{"compound": "RbSbClF₅", "space_group": "Cmcm", "method": "PBEsol", "formation energy per atom [eV/atom]": -2.33}
{"compound": "RhAs₂", "space_group": "P2₁/c", "method": "r2SCAN", "formation energy per atom [eV/atom]": -0.57}
{"compound": "LiIr₂Zn", "space_group": "P6̄m2", "method": "r2SCAN", "formation energy per atom [eV/atom]": -0.19}
{"compound": "RbSb(BF4)F3", "space_group": "P21", "method": "r2SCAN", "formation energy per atom [eV/atom]": -2.89}
{"compound": "Ta₂WSi₆", "space_group": "C222", "method": "rev-vdW-DF2", "formation energy per atom [eV/atom]": -0.39}
{"compound": "ZnHBr", "space_group": "P2₁2₁2₁", "method": "r2SCAN+rVV10", "formation energy per atom [eV/atom]": -0.47}
{"compound": "RbSrBiO3", "space_group": "P3", "method": "r2SCAN", "formation energy per atom [eV/atom]": -1.99}
{"compound": "Hf₂N₂S", "space_group": "P3̄m1", "method": "r2SCAN", "formation energy per atom [eV/atom]": -1.98}
{"compound": "BaSn₃", "space_group": "Pm3̄m", "method": "PBE", "formation energy per atom [eV/atom]": -0.39, "experimental value": "BaSn3 (P63/mmc): formation enthalpy -189 kJ/mol (from Ba and grey Sn)"}
{"compound": "Li6Ba2Cd", "space_group": "P4/mmm", "method": "r2SCAN", "formation energy per atom [eV/atom]": -0.05}
{"compound": "CsCuSe", "space_group": "Cmcm", "method": "r2SCAN", "formation energy per atom [eV/atom]": -0.79}
{"compound": "SnSeS", "space_group": "P3̄m1", "method": "r2SCAN+rVV10", "formation energy per atom [eV/atom]": -0.47}
{"compound": "PbBi₂O₄", "space_group": "Cmc2₁", "method": "r2SCAN+rVV10", "formation energy per atom [eV/atom]": -1.32}
{"compound": "fluorite-type HgF₂", "method": "r2SCAN", "formation energy per atom [eV/atom]": -1.60, "experimental value": "formation enthalpy -100 kcal/mol (298 K)"}
{"compound": "perovskite CaPdH₃", "space_group": "Pm3̄m", "method": "r2SCAN", "formation energy per atom [eV/atom]": -0.58}
{"compound": "LiScAl2", "space_group": "Fm-3m", "method": "r2SCAN", "formation energy per atom [eV/atom]": -0.26}
{"compound": "β-BaZn₂As₂", "space_group": "I4/mmm", "method": "r2SCAN+rVV10", "formation energy per atom [eV/atom]": -0.82}
{"compound": "BaPt2", "space_group": "Fd-3m", "method": "PBEsol", "formation energy per atom [eV/atom]": -0.77}
{"compound": "SiC", "space_group": "P-6m2", "method": "r2SCAN+rVV10", "formation energy per atom [eV/atom]": -0.27, "experimental value": "SiC (phase not stated): formation enthalpy -65.3 kJ/mol (298 K)"}
{"compound": "BaRe₂P₂", "space_group": "I4/mmm", "method": "r2SCAN", "formation energy per atom [eV/atom]": -0.63}
{"compound": "PbCl2", "space_group": "Fm-3m", "method": "r2SCAN+rVV10", "formation energy per atom [eV/atom]": -1.43, "experimental value": "PbCl2 (orthorhombic, Pnma): formation enthalpy -359 kJ/mol"}
{"compound": "Ti₄CdInC₂", "space_group": "P6̄m2", "method": "r2SCAN", "formation energy per atom [eV/atom]": -0.71}
{"compound": "Yb₂SnH₂", "space_group": "I4/mmm", "method": "r2SCAN", "formation energy per atom [eV/atom]": -0.80}
{"compound": "CuMg₄AsS₃", "space_group": "P3m1", "method": "HSE06", "formation energy per atom [eV/atom]": -1.18}